Calculated properties

When the Vac_O^{0} defect in h-magnesium oxide [P6_3/mmc, No. 194] (Mg-rich limit, 32-atom supercell) is calculated with DFT (PBE), the defect formation energy is 0.95 eV. We ran DFT (PBEsol) on the Ir_Ca^{0} defect in C15 CaIr2 [Fd-3m, No. 227] (Ca-rich limit, 24-atom supercell) and found that its defect formation energy is 4.17 eV. When the Vac_Nb^{0} defect in monoclinic CNbTa [C2/m, No. 12] (+1.5% biaxial (11-20) strain, 24-atom supercell, elemental reference states) is calculated with PET-MAD-S 1.6 (machine-learned potential), the defect formation energy is 4.72 eV. When the Vac_Si^{0} defect in trigonal Ge6SiSn [P3m1, No. 156] (32-atom host supercell, chemical potentials taken from the elemental phases) is calculated with MACE-MPA-0 (machine-learned potential), the defect formation energy is 0.42 eV. We ran PET-OMat-S (machine-learned potential) on the Vac_S^{0} defect in trigonal GaIn3SSe3 [P3m1, No. 156] (32-atom host supercell, chemical potentials taken from the elemental phases) (remark: doubtful: it includes the strain energy of another functional's geometry) and found that its defect formation energy is 2.11 eV. When a neutral Li interstitial in epsilon-FeSi [P213] (32-atom cell, Si-rich) is calculated with DFT (PBE), the defect formation energy is 3.75 eV. We ran PBE+D3(BJ) on the Se_S^{0} defect (site 3 of 3) in trigonal Nb2S3Se5W2 [P3m1, No. 156] (36-atom host supercell, chemical potentials taken from the elemental phases) and found that its defect formation energy is 0.53 eV. When the Vac_Al^{0} defect (site 2 of 3) in tetragonal Al5As4Sb [I-4m2, No. 119] (30-atom host supercell, chemical potentials taken from the elemental phases) is calculated with DFT (PBE) (remark: doubtful: it includes the strain energy of another functional's geometry), the defect formation energy is 3.75 eV. When a neutral Ga vacancy (site 1 of 4) in Ga2AlN3 [Cm] (24-atom cell, from the pure elements) is calculated with MACE-MPA-0 (machine-learned potential), the defect formation energy is 6.94 eV. When the Vac_Ta^{0} defect (site 1 of 2) in trigonal MoN2Ta [P3m1, No. 156] (32-atom host supercell, chemical potentials taken from the elemental phases) is calculated with DFT (PBEsol) (remark: doubtful: it includes the strain energy of another functional's geometry), the defect formation energy is 4.03 eV. When the Vac_Mg^{0} defect (6-fold site) in tetragonal As2Li2Mg3S [P4/mmm, No. 123] (32-atom host supercell, chemical potentials taken from the elemental phases) is calculated with RPBE (remark: doubtful: it includes the strain energy of another functional's geometry), the defect formation energy is 2.34 eV. When a neutral Te vacancy (site 3 of 3) in Mo4S4SeTe3 [Pm] (24-atom cell, from the pure elements) is calculated with DFT-LDA (remark: doubtful: it includes the strain energy of another functional's geometry), the defect formation energy is 2.54 eV. We ran DFT-LDA on the O_i^{0} defect in trigonal AlAsIn2Sb2 [P3m1, No. 156] (24-atom host supercell, chemical potentials taken from the elemental phases) (remark: doubtful: it includes the strain energy of another functional's geometry) and found that its defect formation energy is -2.27 eV. We ran DFT (PBEsol) on the Sn_Se^{0} defect in trigonal GeSeSn2Te2 [P3m1, No. 156] (24-atom host supercell, chemical potentials taken from the elemental phases) (remark: doubtful) and found that its defect formation energy is 1.42 eV. We ran LAK on the Pb_Sn^{0} defect (next to 6 Te) in trigonal PbSeSn2Te2 [P3m1, No. 156] (24-atom host supercell, chemical potentials taken from the elemental phases) (remark: doubtful: it includes the strain energy of another functional's geometry) and found that its defect formation energy is -0.48 eV. We ran rev-vdW-DF2 on the Ge_Te^{0} defect (next to 6 Ge) in trigonal Ge2SbScTe5 [P3m1, No. 156] (36-atom host supercell, chemical potentials taken from the elemental phases) and found that its defect formation energy is 1.62 eV. We ran DFT (PBEsol) on the H_i^{0} defect in monoclinic F8Mg3Ni [P2/m, No. 10] (24-atom host supercell, chemical potentials taken from the elemental phases) and found that its defect formation energy is 1.70 eV. We ran DFT (PBE) on the Vac_Hf^{0} defect in hexagonal HfN2Zr [P-6m2, No. 187] (36-atom host supercell, chemical potentials taken from the elemental phases) and found that its defect formation energy is 3.77 eV. We ran r2SCAN+rVV10 on the Vac_Ga^{0} defect (site 4 of 4) in trigonal As3Ga4Sb [P3m1, No. 156] (32-atom host supercell, chemical potentials taken from the elemental phases) (remark: doubtful: it includes the strain energy of another functional's geometry) and found that its defect formation energy is 1.88 eV. When a neutral Pt-on-Te antisite in PtTe2 [P-3m1] (27-atom cell, Pt-rich) is calculated with DFT (PBE) (remark: doubtful), the defect formation energy is 0.19 eV. When a neutral H interstitial in TiSi [Cmmm] (32-atom cell, Si-rich) is calculated with MACE-MPA-0 (machine-learned potential), the defect formation energy is 0.37 eV. We ran r2SCAN+D3(BJ) on a neutral H interstitial in W3MoS4Te4 [Pm] (24-atom cell, from the pure elements) and found that its defect formation energy is 0.90 eV. When the Vac_As^{0} defect (site 5 of 6) in trigonal AlAs2Ga [P3m1, No. 156] (36-atom host supercell, chemical potentials taken from the elemental phases) is calculated with DFT (PBE) (remark: doubtful), the defect formation energy is 3.06 eV. We ran DFT (PBEsol) on the Ge_Ti^{0} defect (site 2 of 2) in monoclinic GeO8Ti2Zr [Pm, No. 6] (24-atom host supercell, chemical potentials taken from the elemental phases) and found that its defect formation energy is 4.44 eV. We ran DFT (PBE) on the Vac_O^{0} defect in cubic CaO4Pt3 [Pm-3n, No. 223] (32-atom host supercell, chemical potentials taken from the elemental phases) and found that its defect formation energy is 2.65 eV. We ran DFT (PBE) on the Vac_Ga^{0} defect (site 3 of 3) in rhombohedral AlGa3O6 [R3, No. 146] (40-atom host supercell, chemical potentials taken from the elemental phases) and found that its defect formation energy is 8.56 eV. We ran DFT (PBEsol) on a neutral Sn vacancy in HfSn3S8 [R-3m] (24-atom cell, from the pure elements) and found that its defect formation energy is 2.36 eV. We ran DFT (PBEsol) on the Vac_Ga^{0} defect in trigonal Al2GaP2Sb [P3m1, No. 156] (24-atom host supercell, chemical potentials taken from the elemental phases) (remark: doubtful) and found that its defect formation energy is 3.22 eV. When the N_i^{0} defect in monoclinic HfN3Zr2 [P2/m, No. 10] (24-atom host supercell, chemical potentials taken from the elemental phases) is calculated with r2SCAN+SOC (remark: doubtful: it includes the strain energy of another functional's geometry), the defect formation energy is 2.41 eV. When the Vac_Sn^{0} defect in a sheet of S5SeSn2Ta (36-atom host supercell, chemical potentials taken from the elemental phases) is calculated with DFT (r2SCAN) (remark: doubtful: it includes the strain energy of another functional's geometry), the defect formation energy is 2.47 eV. When the Vac_Ti^{0} defect (site 1 of 2) in monoclinic N5Ti4Zr [C2/m, No. 12] (30-atom host supercell, chemical potentials taken from the elemental phases) is calculated with r2SCAN+D3(BJ) (remark: doubtful: it includes the strain energy of another functional's geometry), the defect formation energy is 3.10 eV. We ran PET-OMat-S (machine-learned potential) on a neutral Pt vacancy in TiPtSi [F-43m] (24-atom cell, from the pure elements) and found that its defect formation energy is 3.44 eV.